Computed values

compound & space group & theory & result \\
\hline
Fe5GaAl2 & P4/mmm & PBEsol & density of states within about 0.4 eV of the Fermi energy 1.050 states/eV per atom; spin polarization around the Fermi energy -28.06 %; largest local magnetic moment (spin contribution) 2.197 Bohr magnetons; ΔE relative to the I4/mmm configuration 1.612 meV per atom \\
Ge3 Ir7 Si1 & P$\bar{6}$m2 & OFR2 & density of states within about 0.4 eV of the Fermi energy 0.547 states/eV per atom \\